Simulation summary

Q: What does HSE06 hybrid DFT give for rhombohedral YZnAsO (space group #166)?
A: The lattice constant a is 3.958 angstrom, the cell length c is 30.92 angstrom, the density is 5.826 g/cc, the average nearest-neighbor distance is 2.324 angstrom and the minimum atomic pair distance r_min is 2.209 angstrom.

Task: estimate the r2SCAN meta-GGA result for F replacing O in monoclinic AgCu2O4 (space group #15) (substituted fraction x = 1/16).
Answer: lattice constant a 7.860 angstrom, b lattice parameter 10.03 angstrom, cell length c 5.509 angstrom, average distance from the dopant site to its 3 nearest neighbors 2.050 angstrom and ΔV/V (per-atom volumes) 1.035 %

Task: estimate the r2SCAN+D3(BJ) result for Sn substituting for As in Sb3AsSe6 (space group P21/m) (1 in 4).
Answer: lattice constant a 11.82 angstrom, b lattice parameter 3.927 angstrom, cell length c 12.54 angstrom, average distance from the dopant site to its 3 nearest neighbors 2.848 angstrom and ΔV/V (per-atom volumes) 0.251 %

Q: What does r2SCAN meta-GGA give for orthorhombic YSc4O (space group #63)?
A: The lattice constant a is 5.040 angstrom, the b lattice parameter is 15.64 angstrom and the cell length c is 6.417 angstrom.

Q: What does r2SCAN meta-GGA give for orthorhombic Ta4Mo3Ir (space group #47)?
A: The lattice constant a is 3.226 angstrom, the b lattice parameter is 4.527 angstrom, the cell length c is 9.028 angstrom, the density is 15.16 g/cc, the average nearest-neighbor distance is 2.756 angstrom and the mean nearest-neighbour (NN) distance of molybdenum for a coordination number of 8 is 2.775 angstrom.

Task: estimate the r2SCAN meta-GGA result for Mg2YGe2 (space group I4/mmm).
Answer: lattice constant a 4.221 angstrom and cell length c 11.75 angstrom

Q: What does r2SCAN meta-GGA give for TiCo2Ni (space group P4/mmm) (remark: doubtful)?
A: The lattice constant a is 3.541 angstrom and the cell length c is 3.688 angstrom.

Q: What does r2SCAN+rVV10 give for Mg replacing Se (site 3 of 3) in monoclinic HfSe3 (space group #11) (substituted fraction x = 1/24)?
A: The lattice constant a is 5.346 angstrom, the b lattice parameter is 3.692 angstrom, the cell length c is 9.440 angstrom, the average distance from the dopant site to its 4 nearest neighbors is 2.756 angstrom and the ΔV/V (per-atom volumes) is -2.240 %.

Q: What does HSE06 hybrid DFT give for orthorhombic SiO2 (space group #72)?
A: The lattice constant a is 5.017 angstrom, the b lattice parameter is 10.91 angstrom and the cell length c is 8.952 angstrom.

Q: What does GGA-PBEsol give for a (001) film of Sc2NiAl4Si2 (about 9 Å thick (on the ordered crystal's own axes))?
A: The lattice constant a is 3.971 angstrom, the average nearest-neighbor distance is 2.560 angstrom and the thickness t measured between outermost atomic centres is 6.676 angstrom.

Q: What does r2SCAN meta-GGA give for Ru replacing Rh in orthorhombic RhPtGe2 (space group #31) (substituted fraction x = 1/8)?
A: The lattice constant a is 3.600 angstrom, the b lattice parameter is 5.565 angstrom, the cell length c is 6.275 angstrom, the average distance from the dopant site to its 10 nearest neighbors is 2.710 angstrom and the ΔV/V (per-atom volumes) is -0.105 %.

Task: estimate the r2SCAN meta-GGA result for Co replacing Au in tetragonal Nb3Au2 (space group #139) (with 10% cobalt).
Answer: lattice constant a 3.381 angstrom, cell length c 15.27 angstrom, average distance from the dopant site to its 14 nearest neighbors 2.981 angstrom and ΔV/V (per-atom volumes) -1.274 %